Within r2SCAN, a neutral O vacancy (VO) in pyrochlore Gd2Ru2O7 (O-rich) is found to have a defect formation enthalpy ΔHf of 4.13 eV.
Within r2SCAN, a neutral La vacancy (VLa) in orthorhombic LaAgSi2 (Cmcm) (La-rich) is found to have a defect formation enthalpy ΔHf of 4.43 eV.
A neutral O vacancy (Vac_O) in monoclinic LiAgV2O4F4 (P2/c) (O-rich) was studied in r2SCAN+rVV10, where its defect formation enthalpy ΔHf equals 3.11 eV.
Within r2SCAN, a neutral In vacancy in DyPt2In (P63/mmc) (In-rich) is found to have a defect formation enthalpy ΔHf of 2.28 eV.
A neutral Mg vacancy in Mg3Rh2Al (Fd-3m) (Mg-rich) was studied in r2SCAN, where its defect formation enthalpy ΔHf equals 2.14 eV.
A neutral O vacancy in ScCrTeO6 (P-31c) (O-rich) was studied in HSE06, where its defect formation enthalpy ΔHf equals 3.35 eV.
A neutral Mn vacancy in Mn2Ni5Si (P4/mmm) (Mn-rich) was studied in r2SCAN, where its defect formation enthalpy ΔHf equals 1.83 eV.
Within r2SCAN+U, a neutral O vacancy (Vac_O) in β-LiVO(AsO4) (O-rich) is found to have a defect formation enthalpy ΔHf of 2.79 eV.
Within r2SCAN, a neutral In vacancy (VIn) in tetragonal CuCd2InS4 (I-42m) (In-rich) is found to have a defect formation enthalpy ΔHf of 3.67 eV.
Within r2SCAN, a neutral O vacancy in Hf2TiO6 (P42/mnm) (O-rich) is found to have a defect formation enthalpy ΔHf of 6.62 eV.
Within r2SCAN+rVV10, a neutral In vacancy (VIn) in orthorhombic Pm2InTe (Cmcm) (In-rich) is found to have a defect formation enthalpy ΔHf of 2.65 eV.
Within r2SCAN, a neutral O vacancy (VO) in triclinic Zr3SnO8 (P1) (O-rich) is found to have a defect formation enthalpy ΔHf of 4.35 eV.
Within HSE06+D3, a neutral Se vacancy (VSe) in trigonal InSiSe3 (P-31m) (Se-rich) is found to have a defect formation enthalpy ΔHf of 2.60 eV.
Within r2SCAN, a neutral O vacancy in AgNbO3 (C2/m) (O-rich) is found to have a defect formation enthalpy ΔHf of 3.73 eV.
Within r2SCAN, a neutral S vacancy in CoSbS (P213) (S-rich) is found to have a defect formation enthalpy ΔHf of 3.18 eV.
A neutral Zn vacancy (VZn) in orthorhombic ZrTiZnN (Cmcm) (Zn-rich) was studied in r2SCAN, where its defect formation enthalpy ΔHf equals 2.11 eV.
A neutral In vacancy (VIn) in corundum-type In2S3 (In-rich) was studied in r2SCAN, where its defect formation enthalpy ΔHf equals 4.56 eV.
Within r2SCAN, a neutral Se vacancy (VSe) in orthorhombic Li2MgSiSe4 (Pmn21) (Se-rich) is found to have a defect formation enthalpy ΔHf of 2.94 eV.
A neutral W vacancy (VW) in scheelite-type NaNdW2O8 (I-4) (W-rich) was studied in r2SCAN, where its defect formation enthalpy ΔHf equals 12.57 eV.
A neutral Cr vacancy (VCr) in orthorhombic Cr2SiO4 (Fddd) (Cr-rich) was studied in r2SCAN, where its defect formation enthalpy ΔHf equals 2.16 eV.
A neutral Cu vacancy (VCu) in monoclinic Cu2GeSe2S (Cc) (Cu-rich) was studied in r2SCAN, where its defect formation enthalpy ΔHf equals 0.18 eV.
Within r2SCAN, a neutral N vacancy (VN) in monoclinic Gd2Zr2N3 (C2/m) (N-rich) is found to have a defect formation enthalpy ΔHf of 4.38 eV.
Within r2SCAN, a neutral Cu vacancy in IrCuAl2 (Cmme) (Cu-rich) is found to have a defect formation enthalpy ΔHf of 0.50 eV.
A neutral Zn vacancy (VZn) in orthorhombic TiIrZn2 (Pmmn) (Zn-rich) was studied in r2SCAN, where its defect formation enthalpy ΔHf equals 1.43 eV.
A neutral Co vacancy (VCo) in orthorhombic Mn3Co (Cmcm) (Co-rich) was studied in r2SCAN, where its defect formation enthalpy ΔHf equals 1.92 eV.
Within r2SCAN, a neutral Ca vacancy (VCa) in orthorhombic CaPdIn (Pnma) (Ca-rich) is found to have a defect formation enthalpy ΔHf of 2.71 eV.
Within r2SCAN+rVV10, a neutral Ru vacancy (VRu) in tetragonal BaRu2Sb2 (I4/mmm) (Ru-rich) is found to have a defect formation enthalpy ΔHf of 0.15 eV.
Within r2SCAN, a neutral O vacancy (VO) in orthorhombic Ca5Ga6O14 (Cmc21) (O-rich) is found to have a defect formation enthalpy ΔHf of 3.93 eV.
A neutral Mn vacancy in Ti4MnRu3 (P4/mmm) (Mn-rich) was studied in r2SCAN, where its defect formation enthalpy ΔHf equals 1.83 eV.
Within r2SCAN+rVV10, a neutral Au vacancy (VAu) in tetragonal NdAuSb2 (P4/nmm) (Au-rich) is found to have a defect formation enthalpy ΔHf of 0.37 eV.
Within r2SCAN, a neutral N vacancy (VN) in tetragonal LiMgBN2 (I-4m2) (N-rich) is found to have a defect formation enthalpy ΔHf of 4.70 eV.
A neutral Ca vacancy (VCa) in tetragonal CaCe2PN5 (I4/mcm) (Ca-rich) was studied in r2SCAN, where its defect formation enthalpy ΔHf equals 5.84 eV.